First-principles data

* monoclinic Ir4Rh2NiAl7 (C2/m): PET-OMat-S (machine-learned potential) (remark: without LO-TO splitting) top zone-centre optical mode 366 cm⁻¹
* K3CuS2 (I41/amd): PET-MAD-S 1.6 (machine-learned potential) (remark: without LO-TO splitting) top zone-centre optical mode 389 cm⁻¹
* hexagonal Ti2Co3Ge (P63/mmc): SevenNet-0 (machine-learned potential) (remark: without LO-TO splitting) top zone-centre optical mode 358 cm⁻¹
* hexagonal CaLiBi (P63/mmc): rev-vdW-DF2 (remark: without LO-TO splitting) top zone-centre optical mode 380 cm⁻¹
* tetragonal LaSr3Pd (I4mm): HSE03 (remark: without LO-TO splitting) top zone-centre optical mode 141 cm⁻¹
* Zn5Sc3 (Cmmm): DFT-PBEsol (remark: without LO-TO splitting) top zone-centre optical mode 254 cm⁻¹
* tetragonal NiPtCo6 (P4/nmm): EAM (force field) (remark: without LO-TO splitting) top zone-centre optical mode 306 cm⁻¹
* tetragonal Hf3ZrO8 (P-4m2), biaxially strained by -1% in the (110) plane: DFT-PBEsol (remark: without LO-TO splitting) top zone-centre optical mode 675 cm⁻¹
* rhombohedral Ba6Tc2N6O (R-3): DFT-r2SCAN (remark: without LO-TO splitting) top zone-centre optical mode 826 cm⁻¹
* trigonal Mo2SnS2Se4 (P3m1): r²SCAN+rVV10 (remark: without LO-TO splitting) top zone-centre optical mode 388 cm⁻¹
* trigonal GeC (germanium carbide) (P3m1), at p = 10 GPa: GFN1-xTB (tight binding) (remark: without LO-TO splitting) top zone-centre optical mode 738 cm⁻¹
* rhombohedral BaSrSTe (R3m): DFT (LDA) (remark: without LO-TO splitting) top zone-centre optical mode 188 cm⁻¹
* rhombohedral Al6Se3S2 (R-3m): PET-OMat-S (machine-learned potential) (remark: without LO-TO splitting) top zone-centre optical mode 392 cm⁻¹
* orthorhombic ZrCoNiCu (Pmmm): DFT-HSE06 (remark: without LO-TO splitting) top zone-centre optical mode 246 cm⁻¹
* L12 TiPd3: DFT (LDA) (remark: without LO-TO splitting) top zone-centre optical mode 227 cm⁻¹
* tetragonal AuHg2GaTe4 (I-42m): PET-OMat-S (machine-learned potential) (remark: without LO-TO splitting) top zone-centre optical mode 173 cm⁻¹
* HfGeSi2O8 (I-4m2): SevenNet-l3i5+D3(BJ) (machine-learned potential) (remark: without LO-TO splitting) top zone-centre optical mode 1068 cm⁻¹
* triclinic C12H10Br2CdN2O4 (P-1): rVV10 (remark: without LO-TO splitting) top zone-centre optical mode 3123 cm⁻¹
* tetragonal MgLi2SiS4 (I-42m): DFT (LDA) (remark: without LO-TO splitting) top zone-centre optical mode 540 cm⁻¹
* rhombohedral IrCo2PdGa4 (R-3m): MACE-MPA-0 (machine-learned potential) (remark: without LO-TO splitting) top zone-centre optical mode 191 cm⁻¹
* tetragonal Mn5SeTe4 (I-4m2): MACE-MPA-0 (machine-learned potential) (remark: not the ground state; without LO-TO splitting) top zone-centre optical mode 188 cm⁻¹
* monoclinic C3H6NSb (C2/c), at p = 4 GPa: rVV10 (remark: without LO-TO splitting) top zone-centre optical mode 3128 cm⁻¹
* tetragonal ZrSiSe4 (I41/amd): SevenNet-0 (machine-learned potential) (remark: without LO-TO splitting) top zone-centre optical mode 455 cm⁻¹
* Co2Pd3Ni2 (R3m): SevenNet-l3i5 (machine-learned potential) (remark: without LO-TO splitting) top zone-centre optical mode 338 cm⁻¹
* tetragonal ScNbRuIn (P4mm): PET-MAD-S 1.6 (machine-learned potential) (remark: without LO-TO splitting) top zone-centre optical mode 250 cm⁻¹
* SrPbHgO2Cl2 (Cm): DFT-PBEsol (remark: without LO-TO splitting) top zone-centre optical mode 584 cm⁻¹
* monoclinic C4Te6 (P21/c), at p = 2 GPa: rVV10 (remark: without LO-TO splitting) top zone-centre optical mode 1388 cm⁻¹
* TiCo6Pt5 (Cmmm): SevenNet-l3i5 (machine-learned potential) (remark: without LO-TO splitting) top zone-centre optical mode 259 cm⁻¹
* Mn8Ge (I4/mmm): DFT-PBEsol (remark: without LO-TO splitting) top zone-centre optical mode 328 cm⁻¹
* rhombohedral MgSn2As2 (R-3m): DFT-PBEsol (remark: without LO-TO splitting) top zone-centre optical mode 202 cm⁻¹
* Au6Si (P4/mmm): DFT-PBEsol (remark: without LO-TO splitting) top zone-centre optical mode 291 cm⁻¹
* orthorhombic SrScAgTe3 (Cmcm): MACE-MPA-0+D3(BJ) (machine-learned potential) (remark: without LO-TO splitting) top zone-centre optical mode 195 cm⁻¹